Computed values

wurtzite GaN in P63mc, Mg on Ga's site next to Sc on Ga's site, charge -1, Cs symmetry, local vibrational mode: the highest of 3, in a phonon gap by r2SCAN → mode kinetic energy fraction on the defect Mg 0.40, fraction of the mode's kinetic energy on a nearby Sc atom 0.14, mode kinetic energy fraction on the top contributor of 3 nearby Ga atoms 0.09, mode kinetic energy fraction on the 2nd-largest contributor of 3 nearby Ga atoms 0.09, squared amplitude of the normalised mass-weighted eigenvector on one N atom at a distance of 2.03 Å from the defect Mg 0.03, squared amplitude of the normalized mass-weighted eigenvector on a nearby Ga atom (3rd largest value among 3 such atoms) 0.03
α-quartz silica in P3₂21, No. 154, B_Si defect, charge -1, C2 symmetry, local vibrational mode: the 2nd highest of 2, in a phonon gap by r2SCAN (remark: may lie within the host's longitudinal optical band) → mode kinetic energy fraction on the defect B 0.66, kinetic energy distribution (KED) fraction for the more strongly contributing of 2 O atoms located 1.47 Å from the defect B 0.04, KE(O)/KE(mode) for O at 1.47 Å from defect B (lower ratio of 2 such atoms) 0.04, modal KE fraction (nearby Si, higher value of 2) 0.03, modal KE fraction (nearby Si, lower value of 2) 0.03, kinetic energy distribution (KED) fraction for the more strongly contributing of 2 O atoms located 1.48 Å from the defect B 0.02
4H-silicon carbide in P6₃mc, No. 186, Si_C–C_Si pair, 4H polytype, charge 0, Cs symmetry, local vibrational mode: the 3rd highest of 4, in a phonon gap by r2SCAN → fraction of the mode's kinetic energy on one C atom 1.66 Å from the defect C atom 0.38, fraction of the mode's kinetic energy on one C atom 1.65 Å from the defect C atom 0.19, mode kinetic energy fraction on the defect C 0.11, fraction of the mode's kinetic energy on one C atom 1.67 Å from the defect C atom 0.07
silicon, N_Si–C_Si pair, charge -1, C3v symmetry, local vibrational mode: the 2nd highest of 2, 2-fold degenerate by r2SCAN → mode kinetic energy fraction on the defect N 0.79, largest single-atom fractional contribution to the mode kinetic energy among the 3 Si neighbors 1.83 Å away from the N of the defect 0.07, 2nd largest fractional contribution to the mode kinetic energy among the 3 Si neighbours 1.83 Å away from the N of the defect 0.07, 3rd highest kinetic energy distribution (KED) fraction among the 3 silicon atoms 1.83 Å from the defect's nitrogen 0.07
alpha-alumina, V_O–C_O pair, charge 0, C1 symmetry, local vibrational mode: the 2nd highest of 2, mainly a stretch of Al-C by r2SCAN (remark: may lie within the host's longitudinal optical band) → mode kinetic energy fraction on the defect C 0.59, squared amplitude of the normalised mass-weighted eigenvector on one Al atom at a distance of 1.88 Å from the defect C 0.13, vibration angle of the defect's C atom with respect to the c-axis 51 °
monoclinic hafnium oxide in P2₁/c, No. 14, Sn_Hf–Si_Hf pair, charge 0, C1 symmetry, local vibrational mode: the highest of 3, mainly a stretch of O-Si by r2SCAN → squared amplitude of the normalised mass-weighted eigenvector on one O atom at a distance of 1.65 Å from the defect Si 0.57, mode kinetic energy fraction on the defect Si 0.29, squared amplitude of the normalised mass-weighted eigenvector on one O atom at a distance of 1.67 Å from the defect Si 0.03
β-silicon nitride in P6₃/m, No. 176, Hf_Si–B_Si pair, charge 0, C1 but nearly Cs symmetry, local vibrational mode: the 2nd highest of 3, in a phonon gap by r2SCAN (remark: may lie within the host's longitudinal optical band) → mode kinetic energy fraction on the defect B 0.39, squared amplitude of the normalised mass-weighted eigenvector on one N atom at a distance of 1.58 Å from the defect B 0.33, squared amplitude of the normalised mass-weighted eigenvector on one N atom at a distance of 1.70 Å from the defect B 0.03, vibration angle of the defect's B atom with respect to the c-axis 90 °
HZO in Pc, No. 7, Hᵢ defect, polar orthorhombic phase, Hf and Zr in alternate (001) planes, charge -1, C1 symmetry, local vibrational mode: the highest of 3 by r2SCAN → mode kinetic energy fraction on the defect H 0.98